crystal  system  theory  remark  result
a free-standing (010) film of 6 cation layers cut from polar orthorhombic (Pca21) HfO2  polar axis c, 2×1 cell, bare, doped with 2 Al for Hf and 1 O vacancy per 53 Å² cell, dopants in the second cation layer at the face with the higher vacuum level before doping  one-shot HSE06 on r²SCAN+rVV10 orbitals and geometries  not checked against measurements; the k-mesh can miss a band edge  I<sub>P</sub> at the higher-vacuum-level face (pre-doping) 8.53 eV; vacuum level minus VBM at the face whose vacuum level was lower before doping 8.89 eV; electron affinity on the side that had the higher vacuum level in the undoped film 3.09 eV; EA, face with the lower undoped vacuum level 3.45 eV; theoretical E<sub>g</sub> (counting any surface states) 5.44 eV
6-cation-layer CeO<sub>2</sub>(100) slab (fluorite, Fm-3m) in vacuum  biaxial strain ε = -2%, bare surfaces  HSE06 on r²SCAN+rVV10 geometries  this method missed its lab check; the k-mesh can miss a band edge  bulk-referenced ionization potential (average of the two surfaces) 8.38 eV